A surface O atom (bonded to 2 Hf, and to Zr of the adsorbate; 0.1 Å above the adsorbate-free surface's top heavy atom) beside intact adsorbed ZrCp(NMe2)3 on clean m-HfO2(-111) (adsorbed at a surface density of 0.76 × 10¹⁴ per cm²) was studied in PBEsol ΔSCF on r²SCAN+rVV10 geometries (remark: its lab check passed, but had no case like this), where its O 1s binding energy (referenced to the vacuum level of the adsorbate-free surface, calibrated to one measured line) equals 534.93 eV and its XPS chemical shift of O 1s from the substrate component equals -0.72 eV.